Calculated properties

[DFT-r2SCAN] InGaZnO4 with an amorphous structure, O atom (bonded to 1 In, 2 Ga and 1 Zn; 3.11 Å from the defect) at an O vacancy (charge 0; the missing O was bonded to 3 In and 1 Ga; nearest metals In at 1.9 Å, In at 2.0 Å, In at 2.5 Å, Ga at 2.5 Å and Ga at 2.9 Å) (remark: not checked against measurements; a learned potential made the glass; with the core hole its sign may differ): initial-state chemical shift of the O 1s binding energy from its mean in the defect-free film = 0.91 eV, defect-induced initial-state shift in the O 1s binding energy of the same atom = -0.08 eV
[DFT-r2SCAN] fluorite CoSi2(100) slab with 8.0 O atoms per nm² placed at random on its Si-terminated surface and then annealed, mean over 2 configurations, 113 Å² surface unit cell (remark: the bare face reconstructs in this cell): mean Si-O bond length between added atoms and substrate = 1.71 angstrom
[HISS] dangling bond on a silicon atom with two Si and one O nearest neighbors, in the vicinity of the SiO2/Si(001) interface, 1.2 Å into the Si from interface 1, total charge 0, reaction: Si• + NH3 → Si-NH2 + H (remark: one path at one site in one model; the released atom ends up bonded, not free; an end point may not be fully relaxed; the path dips below its end; not checked against measurements): formation energy of the final state from the neutral dangling bond and gas-phase NH3 = -0.12 eV
[ωB97X-D3(BJ)] the reactant complex of the gas-phase abstraction Rh(acac)(cod) + OH → Rh(cyclo[CH2CH2CHCHCH2CHCHCH])(acac) + H2O, doublet; acac: acetylacetonate, cod: 1,5-cyclooctadiene: molar entropy at 298 K and 1 bar referenced to the isolated reactants = -137.2 J/(mol K), internuclear distance R(Rh–O) of the additional bond between the two reactant fragments = 1.96 angstrom, MBO(Rh–O) for the additional bond between reactants 1 and 2 = 0.85, total Hirshfeld charge of the reactant 1 fragment = 0.33 e, net spin population on the first reactant fragment = 0.94
[HSE06+rVV10 on r2SCAN+rVV10 geometries] one Cu atom on a free-standing 1H-WSe2 sheet with an isolated W vacancy (remark: the same calculation in r2SCAN+rVV10 missed its lab check): maximum binding energy over all sites, relative to the free atom (positive = bound) = 4.76 eV, energy at the penetration transition state, referenced to the free atom = -4.66 eV, ΔE at the most stable site, relative to an adatom on the defect-free sheet = -3.84 eV, relative energy of the pass-through transition state (zero: adatom on pristine sheet) = -3.74 eV
[rev-vdW-DF2] atomic Co adsorbed on Co/Si-terminated CoSi(100) precovered with 12.8 Si per nm², slab cell with a surface area of 1.56 nm² (remark: this method missed its lab check on clean surfaces; the surface itself rearranges; the layer rearranges into a higher form than its reference, and a lower one may exist): formation energy relative to Co(s) = -0.25 eV
[RPBE//rev-vdW-DF2] CHOH* → COH* + H* on the N-terminated ε-TaN(10-11) surface (remark: not checked against measurements): ΔE_rxn (species adsorbed separately) = -0.47 eV
[r2SCAN ΔSCF on r2SCAN+rVV10 geometries] Ir(111), with a quarter layer of O in fcc hollows (2×2), C atom (in C5MoO5; bonded to O, and to O and Ir of the surface) of reacted Mo(CO)6 (split into C5MoO5 (on Ir and O) and CO (on Ir)), coverage 0.98 per nm² (remark: its lab check passed, but had no case like this; other products may be lower): binding energy of the C 1s photoemission line (zero at the Fermi level, calibrated using one measured line) = 286.72 eV
[transition-state theory on ωB97M-V//r2SCAN+rVV10] amorphous Si3N4 with 4.3×10¹⁴ cm⁻² NH2 and 4.3×10¹⁴ cm⁻² NH, reaction Mo(CO)6 → Mo(CO)5* + CO at a full inhibitor layer of hexafluoroacetylacetone (enol) (bound by Hhfac + NH2* → C5HO2F6* + NH3; 1.7 per nm²), less one molecule per cell,, 1.16 nm² surface unit cell, gas-phase pressure of 10 Pa (remark: not checked against measurements; its edge-sharing tetrahedra may be unusually reactive; one patch of a glass that a learned potential made; the slab has a lower form; with estimated vibrations): log k (base 10, k in s⁻¹) for the surface reaction from the adsorbed state at 250 °C = -2.9
[r2SCAN on PBEsol geometries] RuSi (space group Pm-3m), antisite disorder, long-range order parameter 0.91, where 1 is ordered and 0 random: approximate Si share of the projected DOS at the Fermi level = 15 %, approximate Ru share of the projected DOS at the Fermi level = 85 %
[transition-state theory on optB88-vdW//r2SCAN+rVV10] amorphous SiO2 with 4.1 × 10¹⁴ F atoms/cm², butanethiol adsorbed, 1.45 nm² surface unit cell, gas-phase pressure of 10 Pa (remark: not checked against measurements; one patch of a glass that a learned potential made; the slab has a lower form): log10 θ_eq of the intact molecule at 250 °C, neglecting reactions = -5.5
[rev-vdW-DF2//r2SCAN+rVV10] bare Cu(110), reaction SiMe3(NMe2) → SiMe3* + NMe2* (SiMe3(NMe2) = (dimethylamino)trimethylsilane), 1.08 nm² cell (remark: not checked against measurements): ΔE, separated reactants → adsorbed products = -0.72 eV
[scalar-relativistic LDA] an isolated pair of neutral Cl and Sb atoms, lowest electronic state found, classical scattering by the repulsive part of the potential, by centre-of-mass energy (remark: not checked against measurements): σ_MT(E = 100 eV) = 4.41 Å², σ_MT(E = 300 eV) = 2.62 Å², σ_MT(E = 1000 eV) = 1.36 Å², σ_MT(E = 3000 eV) = 0.657 Å²
[r2SCAN on HSE06 geometries] Si2N2O (space group Cmc21), Al atom occupying a Si lattice site, charge 0, spin 1/2, about C1 symmetry, nucleus: N with 2 Si at 1.76 Å and 1 Al at 1.93 Å, with the most spin (remark: in a test radical the isotropic part was over 25% off the all-electron value): a_iso(¹⁴N) = 40.0 MHz, ¹⁴N dipolar HFCC A_dip (A∥ = A_iso + 2A_dip) = 32.0 MHz
[r2SCAN+rVV10] substrate-free HfO2 film with a thickness of 8 cation layers, cut parallel to the (101) plane of the polar Pca21 crystal, polar axis [001], no adsorbates (remark: not checked against measurements; it may have no barrier to the lower form; only metastable): effective coordination number (ECN) in cation layer 1, counting from the positively polarised face = 5.2, effective coordination number (ECN) in cation layer 2, counting from the positively polarised face = 6.6, effective coordination number (ECN) in cation layer 3, counting from the positively polarised face = 6.7, effective coordination number (ECN) in cation layer 4, counting from the positively polarised face = 6.6, effective coordination number (ECN) in cation layer 5, counting from the positively polarised face = 6.5, effective coordination number (ECN) in cation layer 6, counting from the positively polarised face = 6.5
[ωB97X-D3(BJ)] gaseous Ti(allyl)Cl3⁻, doublet, anion of: (allyl)trichlorotitanium: shortest central atom–ligand distance d(Ti–C) = 2.292 angstrom, maximum Ti–C distance (central atom to ligand) = 2.302 angstrom, shortest central atom–ligand distance d(Ti–Cl) = 2.317 angstrom, maximum Ti–Cl distance (central atom to ligand) = 2.334 angstrom, smallest angle subtended at titanium by two bonded chlorine atoms = 104 degrees, maximum Cl–Ti–Cl valence angle = 108 degrees
[r2SCAN+rVV10] Si0.5Ge0.5(100)-(2×1), with one H on each dimer atom, loss peak (mostly the Ge-H stretch of GeH bonded to Ge and two Si) in the infrared difference spectrum (after less before, reacting groups only, field normal to the surface, 20 cm-1 line width) of the step Si-H* + Hf(NMe2)4 → Si-Hf(NMe2)3* + HNMe2, 1.2 nm² cell (remark: not checked against measurements; this method's intensities are noisy on Si and Ge, and weak ones by twofold or more; one random arrangement of the alloy; the product may have lower forms): IR int. loss (normalized per cell, height-matched single line) = 46 km/mol
[B2GP-PLYP-D3(BJ)//ωB97X-D3(BJ)] gas-phase dissociative ionization e⁻ + ZnCl(OtBu) → ZnCl + OtBu⁺ (rearranged) + 2 e⁻ (remark: not checked against measurements): thermochemical reaction threshold ΔE(0 K) = 9.51 eV
[rev-vdW-DF2] the reaction Ru(chd)* + O* → Ru(cyclo[CH2CHCHCHCHCH])* + OH* on Ru(0001), chd: 1,3-cyclohexadiene (remark: this method missed its lab check): activation energy relative to the separately adsorbed reactants = 1.32 eV
[HSE06 on r2SCAN geometries] amorphous In-Ga-Zn oxide (In:Ga:Zn = 2:1:2), Zn atom (bonded to 4 O at 1.90 to 2.07 Å), defect-free, quenched sample 4 (remark: such values missed their lab check; a learned potential made the glass): ⁶⁷Zn quadrupole coupling constant (C_Q) = -25.0 MHz
[B2GP-PLYP-D3(BJ)//ωB97X-D3(BJ)] the gas-phase ion-pair formation e⁻ + MoO2Cl2(NMe3) → MoO2Cl2⁻ + NMe3⁺ + e⁻ (remark: not checked against measurements): thermochemical reaction threshold ΔE(0 K) = 6.33 eV
[r2SCAN+rVV10] one Cd atom on free-standing graphene with a divacancy whose 4 rim atoms are replaced by O (remark: this method missed its lab check): maximum binding energy over all sites, relative to the free atom (positive = bound) = 0.19 eV, energy at the penetration transition state, referenced to the free atom = 2.55 eV, most favorable site energy measured from bulk cadmium = 1.13 eV, formation energy of the pass-through transition state, referenced to bulk Cd = 3.87 eV, ΔE at the most stable site, relative to an adatom on the defect-free sheet = -0.02 eV, relative energy of the pass-through transition state (zero: adatom on pristine sheet) = 2.72 eV
[r2SCAN+rVV10] Pt(MeCp)Me3 adsorbed on 4H-SiC(0001), with one OH on each top Si atom, coverage 1.02 per nm², intact (remark: an idealized termination): E_def(surface) = 0.01 eV, ΔE_def of the adsorbate = 0.01 eV, ΔE_int of the deformed adsorbate and slab = -0.62 eV, dispersion component of the adsorption energy from the nonlocal correlation functional = -0.46 eV
[DFT-HSE06] Mg and Ge co-doped wurtzite AlN (4.17% and 4.17% of cation sites, respectively), σ = 0, monodomain, single SQS configuration, Al44Mg2Ge2N48 (remark: not checked against measurements): e33 = 1.50 C/m2, e31 = -0.59 C/m2, e15 = -0.33 C/m2, e31,f = -1.03 C/m2